Simulation summary

r2SCAN on HSE06 geometries gives a substitutional nickel atom (NiC) in diamond (C) (charge -2, spin 1, about C3v symmetry, nucleus: Ni with 4 C at 1.77 to 1.78 Å, part of the defect and with the most spin) (remark: transition-metal guests' couplings missed their lab check; the orbital term is left out, and may be large) a dipolar hyperfine parameter T for ⁶¹Ni (A_∥ = A_iso + 2T) of 23.9 MHz.

DFT-r2SCAN gives a defect pair of silicon substituting for gallium and aluminum substituting for gallium (SiGa–AlGa) in alpha-GaN (charge +1, Cs symmetry, local vibrational mode: the 9th highest of 9 found about its light atoms, in a phonon gap) (remark: further local modes may be missing) a kinetic energy distribution (KED) fraction for the 3rd most contributing of 3 N atoms located 1.78 Å from the defect Si of 0.02 and an inclination to the c axis of the motion of the aluminum atom in the defect of 70 °.

ωB97M-V/C-PCM//B3LYP-D4 predicts that aq. HO2⁻ oxidation of SiH2(GeH3)-GeH3 (Si-Ge bond, cluster model for SiGe) (1 further explicit water, etchant at 1 mol/L, multistep oxidation) (remark: this method missed its lab check; the change with temperature is unreliable; with so few waters the barrier may be far off; ωB97M-V's barriers for Ge and SiGe are far above those from measured etch rates) has a log10 of the Eyring rate constant per bond (s⁻¹) at 80 °C and 1 M etchant of 6.3.

DFT-HSE06 gives a defect pair of tantalum substituting for zirconium and lanthanum substituting for zirconium (TaZr–LaZr) in monoclinic ZrO2 (P2_1/c, No. 14) (charge +1, spin 1/2, about C1 symmetry, nucleus: La with 7 O at 2.24 to 2.46 Å, part of the defect, 4.42 Å from the atom with the most spin) (remark: hardly checked against measurements for such a metal; a lower, rearranged state exists; the isotropic part lacks core polarization) a smallest-magnitude principal value of the ¹³⁹La hyperfine tensor of 56.5 MHz, an intermediate-magnitude principal value of the ¹³⁹La hyperfine tensor of 57.0 MHz and a largest-magnitude principal value of the ¹³⁹La hyperfine tensor of 142 MHz.

PBEsol on rescaled r2SCAN geometries predicts that an isolated [100] nanowire with a diameter of 0.99 nm, made of cubic TaN (Fm-3m, No. 225) (32 atoms per repeat, as Ta16N16) (remark: not checked against measurements) has a formation energy per atom relative to the parent bulk crystal at 0 K of 0.438 eV atom⁻¹ and an excess energy per unit nominal surface area at 0 K of 1.65 J/m².

DFT-r2SCAN gives wz-Al0.67Sc0.33N with a cation-site Y concentration of 16.7% ((0001) film at 0% biaxial strain, one quasi-random Al24Sc16Y8N48 cell, uniform polarization reversal through the layered hexagonal structure) (remark: the same calculation in r2SCAN+rVV10 missed its lab check; real films switch at far lower fields) an intrinsic coercive field for forward switching, from the steepest slope of the energy path of 18.7 MV/cm and a theoretical intrinsic coercivity from the steepest slope of the polarization-reversal path, backward of 19.3 MV/cm.

r2SCAN ΔSCF on r2SCAN+rVV10 geometries predicts that an F atom (bonded to 2 Ti of the surface) of reacted HF (split into F (on Ti) and H (on O)) on hydroxyl-covered anatase TiO2(001) with a terminal OH density of 4.7 × 10¹⁴ cm⁻² (coverage 0.78 per nm²) (remark: its lab check passed, but had no case like this; the real surface's full reconstruction is left out; other products may be lower) has a BE(F 1s) relative to E_vac of the surface prior to adsorption (single-line experimental calibration) of 689.22 eV.

DD-PBE0 on HSE06 geometries predicts that mercury substituting for hafnium (HgHf) in monoclinic HfO2 (charge -1, spin 1/2, about C1 symmetry, nucleus: O with 3 Hf at 2.05 to 2.14 Å, 2.67 Å from the atom with the most spin) has an isotropic ¹⁷O hyperfine constant A_iso of -3.85 MHz, an A_dip(¹⁷O) (A∥ = A_iso + 2A_dip) of -4.74 MHz, a ¹⁷O C_Q of -0.57 MHz and a Voronoi spin population of the atom of 0.027 electrons.

optB88-vdW//rev-vdW-DF2 predicts that AlH2(acac) adsorbed on Al-terminated Ni2Al3(10-11) (acac: acetylacetonate) (remark: the same calculation in rev-vdW-DF2 missed its lab check; a bond is so stretched that an adsorbate may be little more than its pieces) has an E_ad (negative = bound) of -3.11 eV and a formation energy taking Al(s), CH4(g), H2O(g) and H2(g) as the reference states of 0.78 eV.

LC-ωPBE-D3(BJ)/SMD//B3LYP-D4 gives low-k OSG Si-O scission by HF2⁻(aq) with NH4⁺(aq) (cluster model Si(CH3)2(OH)-OSi(OH)3) (3 further explicit waters, etchant at 1 mol/L, its parts already together, associative path) (remark: this method missed its lab check) a Gibbs free energy barrier at 25 °C (largest rise from the reactants or any preceding minimum) of 73.0 kJ mol⁻¹ and a log₁₀(k_TST/s⁻¹) per bond (25 °C, [preassociated etchant] = 1 M) of 0.0.

harmonic transition-state theory on rev-vdW-DF2 predicts that the reaction Co(EtCp)2* → Co(EtCp)* + (EtCp)* on Si-terminated CoSi2(111) precovered with 8.1 H per nm² (1.49 nm² cell) (remark: this method missed its lab check on clean surfaces' barriers; the layer has a lower arrangement that the search missed; the saddle is mainly another motion than the bond's breaking; may be too fast, as any rise to the separated fragments isn't counted) has a log10(k_1/s⁻¹), forward step, T = 200 °C of -1.9, a log10(k_1/s⁻¹), forward step, T = 300 °C of 0.9 and a log10(k_1/s⁻¹), forward step, T = 400 °C of 2.9.

binary-encounter-Bethe (BEB) theory on G0W0 levels//ωB97X-D3(BJ) gives gaseous BiH3 (name: bismuth trihydride) (remark: not checked against measurements) an electron-impact total ionization cross section (TICS) at 100 eV of 5.72 Å², an electron-impact total ionization cross section (TICS) at 200 eV of 4.07 Å², an electron-impact total ionization cross section (TICS) at 500 eV of 2.19 Å² and an electron-impact total ionization cross section (TICS) at 1000 eV of 1.28 Å².

HSE06 on r2SCAN geometries gives an H atom (of a hydroxyl; nearest O at 0.983 and 1.62 Å; its O has Ga at 1.96 Å (which has 6 O), Zn at 2.01 Å (4 O), Ga at 2.13 Å (5 O)) at interstitial H (charge -1; as a hydroxyl; nearest metals Zn at 2.4 Å, Ga at 2.4 Å, Ga at 2.4 Å, Ga at 2.5 Å and Ga at 2.7 Å) in amorphous In-Ga-Zn oxide (In:Ga:Zn = 1:4:1) (remark: such values missed their lab check, which had only other elements; a learned potential made the glass; metals trap two of the electrons, and in HSE06 such forms are almost never as stable as charge +1; includes a lasting rearrangement of the glass) a quadrupolar coupling C_Q(²H) of 0.222 MHz and an EFG asymmetry parameter η of 0.01.

r2SCAN on PBEsol geometries gives randomly distributed substitutional Mo on Ni sites in cubic AlNi (Pm-3m, No. 221) (11.8 per 100 lattice sites, or 24% of the Ni sites) a DOS at E_F of 0.45 states/(eV atom).

r2SCAN with HSE06 band edges gives Pt on Ge's site in rutile GeO2 (P42/mnm) (remark: spin-orbit coupling matters here, and is left out; less sure for a partly filled d or f shell; the host's gap may be too narrow) a (0/+) level relative to the valence band maximum of 0.98 eV and a donor ionization energy (0/+) of 2.78 eV.

PBEsol ΔSCF on r2SCAN+rVV10 geometries gives a C atom (in C2H5; bonded to 3 H and C, and to Ta of the surface) of reacted GaEt3 (split into C2H5Ga (on Ta), C2H5 (on Ta), C2H4 (on Ta) and H (on Ta)) on adsorbate-free Ta (110) facet (coverage 0.81 per nm²) (remark: its lab check passed, but had no case like this; other products may be lower) a C 1s core-level binding energy (CLBE, Fermi-level reference, aligned to one measured peak) of 285.22 eV.

RPBE//rev-vdW-DF2 gives cyclo[CH(SiI3)CHCHCHCH]* -> (C5H5)* + SiI3* on Si-terminated ZrSi2(021), cell axes c < a < b an activation energy from the adsorbed reactant of 1.17 eV and an apparent activation energy relative to the gas-phase reactant of 1.21 eV.

DFT-HSE06 gives a defect pair of an oxygen-site vacancy and hafnium substituting for gallium (VO–HfGa) in β-Ga2O3 (C2/m, No. 12) (on the Ga site with 6 O neighbours at a mean 2.00 Å and the O site with 3 Ga neighbours at a mean 1.87 Å, net spin 1 μB at charge +2 and 0 μB at charge +1, in a metastable form at charge +2) (remark: one charge is never the lowest (negative U); the pair isn't bound at some charges; such energies were too low in their lab check) an E_em^vert (e⁻ capture, initial q = +2) of 1.23 eV and a vertical excitation energy from the defect level to the CBM, initial charge state +1 of 3.98 eV.

LAK on r2SCAN geometries predicts that an O atom (bonded to 3 In and 1 Zn; 3.53 Å from the defect) at an O vacancy (charge 0; the missing O was bonded to 3 In and 1 Zn; nearest metals In at 1.6 Å, In at 2.1 Å, In at 2.4 Å, Zn at 2.7 Å and In at 3.7 Å) in amorphous indium zinc oxide with an atomic In:Zn ratio of 2:1 (remark: such values missed their lab check; a learned potential made the glass; it may ionize in a larger cell) has a nuclear quadrupole coupling constant C_Q of ¹⁷O of -1.21 MHz.

HSE06 on r2SCAN geometries gives a Ga atom (bonded to 5 O; 2.47 Å from the defect) at interstitial H (charge -1; as a hydroxyl; nearest metals Ga at 2.5 Å, In at 2.7 Å, Ga at 2.7 Å, Ga at 2.9 Å and Ga at 2.9 Å) in amorphous indium gallium oxide with an atomic In:Ga ratio of 1:5 (remark: such values missed their lab check; a learned potential made the glass; metals trap two of the electrons, and in HSE06 such forms are almost never as stable as charge +1) a ⁷¹Ga quadrupolar coupling constant C_Q of 6.7 MHz.

rev-vdW-DF2 predicts that the band of the Si-O stretch of OH bonded to Si (the 3rd highest in wavenumber of 3 such; one mode per cell) at the reacting site after the step (O)2Hf(NEtMe)2* + H2O → (O)2Hf(NEtMe)(OH)* + HNEtMe (earlier: Hf(NEtMe)4 binds at O-H and loses NEtMe as HNEtMe, then the grafted group loses NEtMe as HNEtMe to another O-H) on a-SiO2 (4.1 OH/nm²) (1.5 nm² cell) (remark: such values missed their lab check in r2SCAN+rVV10; one small patch, and a learned potential made the glass; the product may have lower forms) has a harmonic frequency ω of 876 1/cm.

RPBE on rescaled rev-vdW-DF2 geometries predicts that sulfur outdiffusion at the titanium (0001) surface (1.9 S atoms/nm², from its most stable site up to 2.15 Å deep to that on the surface) (remark: not checked against measurements; magnetic, but relaxed without spin; a whole plane shifted sideways, so it may depend on the slab's size) has a ZPE-uncorrected overall barrier of 0.18 eV.

CCSD(T)//ωB97X-D3(BJ) predicts that the gas-phase dissociative ionization e⁻ + MnCp2 → MnCp + Cp⁺ + 2 e⁻ (remark: not checked against measurements; a large triples correction; a ground state's spin is unsure) has a thermochemical threshold E_th(0 K) of 11.43 eV.

harmonic transition-state theory on RPBE//rev-vdW-DF2 gives the surface reaction NH3(ad) → NH2(ad) + H(ad) on ethylbenzene-modified Mo(321) (1.2 molecules nm⁻²) (1.67 nm² cell, PhEt: ethylbenzene) a log10(k_1/s⁻¹), forward step, T = 200 °C of 5.1, a log10(k_1/s⁻¹), forward step, T = 300 °C of 6.2, a log10(k_1/s⁻¹), forward step, T = 400 °C of 7.1 and a log10 of the reverse reaction rate per site in s⁻¹ at unit coverages and 300 °C of -5.3.

transition-state theory with Eckart tunneling on ωB97M-V//ωB97X-D3(BJ) predicts that the gas-phase ligand exchange between Co(acac)2 and SiH2I2 yielding Co(acac)I and SiH2IOC(CH3)(CHC(CH3)(O)) (acac: acetylacetonate) (remark: not checked against measurements) has a log₁₀[k_∞(100 °C)/(cm³ molec⁻¹ s⁻¹)] of -18.0, a log₁₀[k_∞(200 °C)/(cm³ molec⁻¹ s⁻¹)] of -17.6, a log₁₀[k_∞(300 °C)/(cm³ molec⁻¹ s⁻¹)] of -17.3 and a log₁₀[k_∞(400 °C)/(cm³ molec⁻¹ s⁻¹)] of -17.1.

DFT-HSE06 predicts that copper substituting for gallium near the interface of amorphous Al2O3 on amorphous InGaZnO4 (0.5 Å into the amorphous InGaZnO4 from interface 2, at a site bonded to 5 O, Fermi level at the VBM of amorphous InGaZnO4, against fcc Cu and α-Ga) (remark: one site in one model; a hybrid's energy for a metal is a doubtful reference; not checked against measurements) has an E^f (q = 0) of 3.79 eV, an E^f (q = -1) of 5.10 eV and an E^f (q = -2) of 8.26 eV.

r2SCAN on r2SCAN+rVV10 geometries gives an F atom (in F2S, which has no bond to the surface; bonded to S; one of 2 alike) of reacted SF4 (split into F2S (with no bond to the surface) and 2 × F (on Si)) on Si(100)-(2×1):H,OH with one of each on every dimer and all OH along the same edge of the row (coverage 0.85 per nm²) (remark: the surface is metastable, as it has a lower form; other products may be lower) a ground-state q_Bader(F) of -0.66 e and a spread of the F 1s initial-state shifts across like atoms (highest minus lowest) of 0.12 eV.

LAK on r2SCAN geometries gives a Zn atom (bonded to 4 O at 1.92 to 2.03 Å) in amorphous gallium zinc oxide with an atomic Ga:Zn ratio of 1:5 (defect-free, quenched sample 4) (remark: such values missed their lab check; a learned potential made the glass) a C_Q(⁶⁷Zn) of 16.3 MHz.

DFT-HSE06 predicts that near-interface V_Al, SiO2 on the polar faces of Al0.25Ga0.75N (3.1 Å into the Al0.25Ga0.75N from interface 1, the metal face, (0001), of Al0.25Ga0.75N against SiO2, at a site bonded to 4 N, Fermi level at the VBM of Al0.25Ga0.75N, against fcc Al) (remark: one site in one model; includes a wider rearrangement of the stack; not converged with the cell's size; a hybrid's energy for a metal is a doubtful reference; not checked against measurements) has an E^f (q = -3) of 14.33 eV.

r2SCAN+rVV10 gives an antiparallel bilayer of GaSe-type AlS on GaS with its upper layer shifted 5/12 of the cell's long diagonal from AbbA AccA stacking (sites lettered from the bottom, anions in capitals, strained to a common lattice, AbbA BaaB is at 1/3) (remark: not checked against measurements) an E − E(AbbA BaaB) of 7.03 meV per unit cell, an interlayer separation measured between the facing planes of atoms of 3.298 angstrom and an electrostatic potential offset between vacuum plateaus (top minus bottom) of 18.9 mV.

RPBE predicts that an ordinary Hf-O bond in the near-interface region of a-HfO2 on a-SiO2, model 2 (0.9 Å into the amorphous HfO2 from interface 1, total charge 0, reaction: among the atoms of Hf-O + H2, a step that breaks Hf-O and H-H and forms Hf-O, Hf-H, Hf-O and O-H) (remark: one path at one site in one model; a more direct path may be much lower; may include a change elsewhere in the stack; not checked against measurements) has a barrier for the forward reaction of 0.71 eV.

rev-vdW-DF2 gives an ordered monolayer of the phosphonic acid C12H11O3P (R-PO(OH)2 → RPO3H* + H*, R = biphenyl-4-yl, H* on a surface anion) on clean AlN(10-10) (2.59 molecules per nm², 2 per cell) (remark: this kind of calculation missed its lab check; such changes were mostly too negative; protons moved, so the layer isn't quite the equation's product) a work function change upon coating (vacuum level shift, no band bending) of 1.43 eV.